First-principles data

Compound & Symmetry & Case & Method & Result \\
\hline
Ga3Al2As4Sb & R3m & (11-20) surface, 8.2 Å film & PBEsol & electron affinity 4.16 eV \\
Al3PAs2 & Imm2, No. 44 & (010) slab, slab thickness = 18.0 Å & LAK & ionization potential 5.79 eV \\
Nb2ZrHf3N6 & P3m1, No. 156 & neutral Nb vacancy defect (VNb) (site 1 of 2), cell size N_atoms = 36 & PBE & density of states within about 0.4 eV of the Fermi level 0.280 states/eV per atom \\
delafossite PdCoO2 & R-3m & (11-20) surface, 8.4 Å film & SevenNet-0 (machine-learned potential) & surface energy 0.64 J/m² \\